DFT results

formula, case, method, remark, result
amorphous InGaZnO4 of low density (5.53 g/cm³), "O atom (bonded to 1 In, 1 Ga and 2 Zn; 3.17 Å from the defect) at an O vacancy (charge +2; the missing O was bonded to 2 In, 1 Ga and 1 Zn; nearest metals Zn at 2.2 Å, In at 2.5 Å, In at 2.6 Å, Ga at 3.0 Å and Ga at 3.3 Å)", r²SCAN, "not checked against measurements; a learned potential made the glass; includes a lasting rearrangement of the glass; without the cell's charged background, about 0.2 eV higher per unit of positive charge; with the core hole its sign may differ", initial-state chemical shift of the O 1s binding energy from its mean in the defect-free film 0.83 eV; initial-state O 1s core-level shift (CLS) from the same atom's binding energy in the pristine structure 0.29 eV
amorphous In-Ga-Zn-O (In:Ga:Zn = 5:1:3), "O atom (bonded to 3 In and 1 Zn; 3.26 Å from the defect) at an O vacancy (charge +2; the missing O was bonded to 2 In and 2 Zn; nearest metals In at 2.4 Å, Zn at 2.5 Å, Zn at 2.5 Å, In at 2.7 Å and Zn at 3.0 Å)", r²SCAN, "not checked against measurements; a learned potential made the glass; without the cell's charged background, about 0.2 eV higher per unit of positive charge; with the core hole its sign may differ", initial-state chemical shift of the O 1s binding energy from its mean in the defect-free film 0.03 eV; initial-state O 1s core-level shift (CLS) from the same atom's binding energy in the pristine structure 0.13 eV
amorphous ternary oxide containing indium and gallium in a mole ratio of 1 to 1, "O atom (bonded to 3 In; 3.65 Å from the defect) at interstitial H (charge +1; as a hydroxyl; nearest metals Ga at 2.4 Å, Ga at 2.5 Å, In at 2.5 Å, In at 2.6 Å and Ga at 3.1 Å)", r²SCAN, "not checked against measurements; a learned potential made the glass; without the cell's charged background, about 0.2 eV higher per unit of positive charge; with the core hole its sign may differ", initial-state chemical shift of the O 1s binding energy from its mean in the defect-free film -0.22 eV; initial-state O 1s core-level shift (CLS) from the same atom's binding energy in the pristine structure 0.27 eV
amorphous In2O3, "O atom (bonded to 3 In; 2.99 Å from the defect) at interstitial H (charge -1; as a hydroxyl; nearest metals In at 2.6 Å, In at 2.7 Å, In at 2.7 Å, In at 3.2 Å and In at 3.2 Å)", r²SCAN, "not checked against measurements; a learned potential made the glass; it may ionize in a larger cell; metals trap two of the electrons, and in HSE06 such forms are almost never as stable as charge +1; includes a lasting rearrangement of the glass; without the cell's charged background, about 0.2 eV higher per unit of positive charge; with the core hole its sign may differ", initial-state chemical shift of the O 1s binding energy from its mean in the defect-free film 0.19 eV; initial-state O 1s core-level shift (CLS) from the same atom's binding energy in the pristine structure 0.29 eV
amorphous In-Ga-Zn-O (In:Ga:Zn = 1:1:4), "O atom (bonded to 1 In, 1 Ga and 1 Zn; 2.82 Å from the defect) at an O vacancy holding two H (charge 0; as two H on metals; the missing O was bonded to 2 Ga and 1 Zn; nearest metals Zn at 1.9 Å, Ga at 1.9 Å, Ga at 2.1 Å, Ga at 3.0 Å and Ga at 3.1 Å)", r²SCAN, not checked against measurements; a learned potential made the glass; includes a lasting rearrangement of the glass; with the core hole its sign may differ, initial-state chemical shift of the O 1s binding energy from its mean in the defect-free film -0.16 eV; initial-state O 1s core-level shift (CLS) from the same atom's binding energy in the pristine structure -0.13 eV
amorphous Ga2O3, "O atom (bonded to 4 Ga; 3.75 Å from the defect) at interstitial H (charge -1; as a hydroxyl; nearest metals Ga at 2.4 Å, Ga at 2.4 Å, Ga at 2.5 Å, Ga at 2.8 Å and Ga at 3.2 Å)", r²SCAN, "not checked against measurements; a learned potential made the glass; metals trap two of the electrons, and in HSE06 such forms are almost never as stable as charge +1; includes a lasting rearrangement of the glass; without the cell's charged background, about 0.2 eV higher per unit of positive charge; with the core hole its sign may differ", initial-state chemical shift of the O 1s binding energy from its mean in the defect-free film 0.05 eV; initial-state O 1s core-level shift (CLS) from the same atom's binding energy in the pristine structure -0.14 eV
amorphous ternary oxide containing gallium and zinc in a mole ratio of 2 to 1, "O atom (bonded to 3 Ga; 3.14 Å from the defect) at interstitial H (charge -1; as H on metal; nearest metals Ga at 1.6 Å, Zn at 1.8 Å, Ga at 2.9 Å, Ga at 3.2 Å and Zn at 3.2 Å)", r²SCAN, "not checked against measurements; a learned potential made the glass; usually not the lowest form at this charge; includes a lasting rearrangement of the glass; without the cell's charged background, about 0.2 eV higher per unit of positive charge; with the core hole its sign may differ", initial-state chemical shift of the O 1s binding energy from its mean in the defect-free film 0.85 eV; initial-state O 1s core-level shift (CLS) from the same atom's binding energy in the pristine structure -0.05 eV
amorphous In-Ga-Zn-O (In:Ga:Zn = 1:3:6), "O atom (bonded to 2 Ga and 1 Zn; 3.38 Å from the defect) at an O vacancy holding two H (charge 0; as two H on metals; the missing O was bonded to 1 In, 1 Ga and 2 Zn; nearest metals Ga at 1.8 Å, Zn at 1.8 Å, Zn at 2.5 Å, In at 2.9 Å and Zn at 3.5 Å)", r²SCAN, not checked against measurements; a learned potential made the glass; includes a lasting rearrangement of the glass; with the core hole its sign may differ, initial-state chemical shift of the O 1s binding energy from its mean in the defect-free film -0.30 eV; initial-state O 1s core-level shift (CLS) from the same atom's binding energy in the pristine structure -0.22 eV
amorphous In-Ga-Zn-O (In:Ga:Zn = 2:2:1), "O atom (bonded to 2 Ga and 1 Zn; 2.89 Å from the defect) at interstitial H (charge -1; as a hydroxyl; nearest metals Ga at 2.3 Å, In at 2.7 Å, Ga at 2.9 Å, In at 2.9 Å and Ga at 2.9 Å)", r²SCAN, "not checked against measurements; a learned potential made the glass; metals trap two of the electrons, and in HSE06 such forms are almost never as stable as charge +1; without the cell's charged background, about 0.2 eV higher per unit of positive charge; with the core hole its sign may differ", initial-state chemical shift of the O 1s binding energy from its mean in the defect-free film 0.55 eV; initial-state O 1s core-level shift (CLS) from the same atom's binding energy in the pristine structure 0.06 eV
amorphous In-Ga-Zn-O (In:Ga:Zn = 3:1:2), "O atom (bonded to 2 In and 1 Ga; 2.81 Å from the defect) at an O vacancy (charge 0; the missing O was bonded to 4 In; nearest metals In at 1.7 Å, In at 2.1 Å, In at 2.2 Å, In at 2.4 Å and Ga at 3.4 Å)", r²SCAN, not checked against measurements; a learned potential made the glass; includes a lasting rearrangement of the glass; with the core hole its sign may differ, initial-state chemical shift of the O 1s binding energy from its mean in the defect-free film 0.44 eV; initial-state O 1s core-level shift (CLS) from the same atom's binding energy in the pristine structure -0.01 eV
amorphous In-Ga-Zn-O (In:Ga:Zn = 4:1:1), "O atom (neighbours Ga at 1.90 Å (which has 5 O), In at 2.01 Å (5 O), In at 2.07 Å (6 O)), quenched, defect-free, sample ID 3", r²SCAN, not checked against measurements; a learned potential made the glass, initial-state chemical shift of the O 1s binding energy from its mean in the defect-free film 0.07 eV
amorphous In-Zn oxide (In:Zn = 1:3), "O atom (bonded to 3 In and 1 Zn; 2.82 Å from the defect) at interstitial H (charge -1; as a hydroxyl; nearest metals Zn at 2.2 Å, Zn at 2.4 Å, Zn at 2.4 Å, In at 2.6 Å and Zn at 2.7 Å)", r²SCAN, "not checked against measurements; a learned potential made the glass; it may ionize in a larger cell; metals trap two of the electrons, and in HSE06 such forms are almost never as stable as charge +1; includes a lasting rearrangement of the glass; without the cell's charged background, about 0.2 eV higher per unit of positive charge; with the core hole its sign may differ", initial-state chemical shift of the O 1s binding energy from its mean in the defect-free film 0.04 eV; initial-state O 1s core-level shift (CLS) from the same atom's binding energy in the pristine structure 0.16 eV
amorphous In-Ga-Zn-O (In:Ga:Zn = 4:2:3), "O atom (neighbours Zn at 1.94 Å (which has 5 O), In at 2.08 Å (6 O), In at 2.13 Å (4 O); 2.72 Å from the defect) at an O vacancy holding one H (charge -1; as H on metal; the missing O was bonded to 2 In and 2 Zn; nearest metals In at 2.1 Å, Zn at 2.2 Å, Zn at 2.3 Å, In at 2.4 Å and In at 2.8 Å)", r²SCAN, "not checked against measurements; a learned potential made the glass; it may ionize in a larger cell; metals trap two of the electrons, and in HSE06 such forms are almost never as stable as charge +1; without the cell's charged background, about 0.2 eV higher per unit of positive charge; with the core hole its sign may differ", initial-state chemical shift of the O 1s binding energy from its mean in the defect-free film -0.78 eV; initial-state O 1s core-level shift (CLS) from the same atom's binding energy in the pristine structure -0.45 eV
amorphous In-Ga-Zn oxide (In:Ga:Zn = 2:1:1), "O atom (bonded to 2 In and 1 Ga; to 3 In and 1 Ga without the defect; 2.81 Å from the defect) at interstitial H (charge -1; as a hydroxyl; nearest metals In at 2.6 Å, In at 2.6 Å, Ga at 2.6 Å, In at 3.0 Å and In at 3.1 Å)", r²SCAN, "not checked against measurements; a learned potential made the glass; it may ionize in a larger cell; metals trap two of the electrons, and in HSE06 such forms are almost never as stable as charge +1; includes a lasting rearrangement of the glass; without the cell's charged background, about 0.2 eV higher per unit of positive charge; with the core hole its sign may differ", initial-state chemical shift of the O 1s binding energy from its mean in the defect-free film -0.01 eV; initial-state O 1s core-level shift (CLS) from the same atom's binding energy in the pristine structure -0.09 eV
amorphous In-Ga-Zn-O (In:Ga:Zn = 5:1:6), "O atom (bonded to 2 In and 2 Zn; 3.59 Å from the defect) at interstitial H (charge +1; as a hydroxyl; nearest metals Zn at 2.4 Å, Zn at 2.6 Å, In at 2.7 Å, In at 2.9 Å and Zn at 3.0 Å)", r²SCAN, "not checked against measurements; a learned potential made the glass; without the cell's charged background, about 0.2 eV higher per unit of positive charge; with the core hole its sign may differ", initial-state chemical shift of the O 1s binding energy from its mean in the defect-free film -0.14 eV; initial-state O 1s core-level shift (CLS) from the same atom's binding energy in the pristine structure 0.10 eV
a-HfO2 with W(110) top and bottom electrodes, model's only O atom bonded to two Hf and one W in the amorphous HfO2 in a stack, PBEsol on r2SCAN geometries, "atoms' shifts narrowly missed their lab check; one small model of the interface; the stack has a lower, rebuilt form; the shift's zero is unsure by a few tenths of an eV", initial-state O 1s binding-energy shift (relative to the mean line 3 to 5.5 Å from the metal in the amorphous HfO2) 0.58 eV
amorphous In-Ga-Zn-O (In:Ga:Zn = 10:1:1), "O atom (bonded to 4 In; 3.48 Å from the defect) at an O vacancy (charge 0; the missing O was bonded to 3 In; nearest metals In at 1.8 Å, In at 2.3 Å, In at 2.3 Å, In at 3.1 Å and In at 3.6 Å)", r²SCAN, not checked against measurements; a learned potential made the glass; it may ionize in a larger cell; with the core hole its sign may differ, initial-state chemical shift of the O 1s binding energy from its mean in the defect-free film -0.18 eV; initial-state O 1s core-level shift (CLS) from the same atom's binding energy in the pristine structure -0.20 eV
amorphous In-Ga-Zn-O (In:Ga:Zn = 1:1:2), "O atom (neighbours Ga at 1.83 Å (which has 4 O), Zn at 1.87 Å (4 O), Zn at 1.93 Å (4 O)), quenched, defect-free, sample ID 4", r²SCAN, not checked against measurements; a learned potential made the glass, initial-state chemical shift of the O 1s binding energy from its mean in the defect-free film -0.08 eV
amorphous In-Ga-Zn oxide (In:Ga:Zn = 1:4:1), "O atom (bonded to 3 Ga; 2.73 Å from the defect) at interstitial H (charge -1; as H on metal; nearest metals Ga at 1.6 Å, Ga at 1.7 Å, Ga at 2.9 Å, Ga at 3.1 Å and Ga at 3.2 Å)", r²SCAN, "not checked against measurements; a learned potential made the glass; usually not the lowest form at this charge; without the cell's charged background, about 0.2 eV higher per unit of positive charge; with the core hole its sign may differ", initial-state chemical shift of the O 1s binding energy from its mean in the defect-free film -0.47 eV; initial-state O 1s core-level shift (CLS) from the same atom's binding energy in the pristine structure -0.05 eV
amorphous ternary oxide containing indium and zinc in a mole ratio of 1 to 1, "O atom (bonded to 2 In and 1 Zn; 2.39 Å from the defect) at interstitial H (charge -1; as a hydroxyl; nearest metals Zn at 2.4 Å, Zn at 2.6 Å, Zn at 2.7 Å, Zn at 2.7 Å and Zn at 2.9 Å)", r²SCAN, "not checked against measurements; a learned potential made the glass; it may ionize in a larger cell; metals trap two of the electrons, and in HSE06 such forms are almost never as stable as charge +1; includes a lasting rearrangement of the glass; without the cell's charged background, about 0.2 eV higher per unit of positive charge; with the core hole its sign may differ", initial-state chemical shift of the O 1s binding energy from its mean in the defect-free film -0.34 eV; initial-state O 1s core-level shift (CLS) from the same atom's binding energy in the pristine structure 0.36 eV
amorphous In-Ga-Zn oxide (In:Ga:Zn = 1:3:2), "O atom (bonded to 2 Ga and 1 Zn; 3.31 Å from the defect) at an O vacancy holding one H (charge -1; as H on metal; the missing O was bonded to 1 In, 1 Ga and 2 Zn; nearest metals Ga at 1.5 Å, Zn at 1.9 Å, Zn at 2.6 Å, In at 2.7 Å and Ga at 3.6 Å)", r²SCAN, "not checked against measurements; a learned potential made the glass; it may ionize in a larger cell; metals trap two of the electrons, and in HSE06 such forms are almost never as stable as charge +1; without the cell's charged background, about 0.2 eV higher per unit of positive charge; with the core hole its sign may differ", initial-state chemical shift of the O 1s binding energy from its mean in the defect-free film -0.65 eV; initial-state O 1s core-level shift (CLS) from the same atom's binding energy in the pristine structure -0.64 eV